DFT results

Formula  System  Theory  Remark  ⁷¹Ga QCC (C_Q) [MHz]
a-GaZnO (Ga:Zn = 5:1)  Ga atom (bonded to 5 O; 3.87 Å from the defect) at an O vacancy holding two H (charge +2; as one H on metal and a hydroxyl; the missing O was bonded to 3 Ga; nearest metals Ga at 1.8 Å, Ga at 2.0 Å, Ga at 2.2 Å, Ga at 3.1 Å and Zn at 3.6 Å)  HSE06 on r2SCAN geometries  such values missed their lab check; a learned potential made the glass  30.7